- AlGe7Zr4 in C2, neutral Ge-site vacancy (V_Ge) (site 3 of 5), 48-atom supercell: DFT-LDA DOS near E_F (about ±0.4 eV) 0.284 states/eV per atom
- Mg3HfAu4 in P4/mmm, Cd substituting for Mg (site 1 of 2), 1 in 12: mBEEF DOS near E_F (about ±0.4 eV) 0.436 states/eV per atom
- NiPRh in P31m, substitutional S impurity at the P site (S_P) (3-fold site), 1 of 9 replaced: HSE06 hybrid DFT DOS near E_F (about ±0.4 eV) 0.238 states/eV per atom
- BNb4Si in P4/mcc, substitutional W impurity at the Nb site (W_Nb), 1 of 16 replaced: r2SCAN meta-GGA (remark: doubtful: the cells may differ in a second way, such as a distortion that only some of them made, so their differences needn't come from the stated change) DOS near E_F (about ±0.4 eV) 0.461 states/eV per atom
- AgCuScY in P4mm: rVV10 DOS near E_F (about ±0.4 eV) 0.901 states/eV per atom
- Sr3PtSn3 in P-1, Na substituting for Sr (15-fold site), 1 in 12: DFT (PBEsol) DOS near E_F (about ±0.4 eV) 0.451 states/eV per atom
- CaInNSr in Cmcm: r2SCAN meta-GGA DOS near E_F (about ±0.4 eV) 0.310 states/eV per atom
- CuNiZr4 in P4/mcc, neutral Cu-site vacancy (V_Cu), 24-atom supercell: DFT (PBEsol) DOS near E_F (about ±0.4 eV) 1.153 states/eV per atom
- CGaV3 in Cmcm: r2SCAN+SOC DOS near E_F (about ±0.4 eV) 0.640 states/eV per atom
- Co7Ge3Si3Zr4 in R3m, neutral Zr-site vacancy (V_Zr) (13-fold site), 34-atom supercell: BEEF-vdW (remark: doubtful: the average over energy may be far from the value at the Fermi level itself, and can even change the other way) DOS near E_F (about ±0.4 eV) 0.555 states/eV per atom
- LaPdSi in P2_13, substitutional Ba impurity at the La site (Ba_La), x_Ba = 25%: HSE06 hybrid DFT (remark: doubtful: the average over energy may be far from the value at the Fermi level itself, and can even change the other way) DOS near E_F (about ±0.4 eV) 0.431 states/eV per atom
- Y2ZnAl in Fm-3m, neutral Al vacancy, 32-atom cell: r2SCAN+SOC DOS near E_F (about ±0.4 eV) 0.695 states/eV per atom
- Ag2Au5Mg in C2/m: vdW-DF DOS near E_F (about ±0.4 eV) 0.268 states/eV per atom
- HfSi2 in C2/c: DFT (PBEsol) DOS near E_F (about ±0.4 eV) 0.264 states/eV per atom
- TaNb3Al12 in P2/m: r2SCAN meta-GGA DOS near E_F (about ±0.4 eV) 0.157 states/eV per atom
- Al2Y3Zn9 in C2/m, neutral Y-site vacancy (V_Y) (17-fold site), 28-atom supercell: DFT (PBEsol) DOS near E_F (about ±0.4 eV) 0.491 states/eV per atom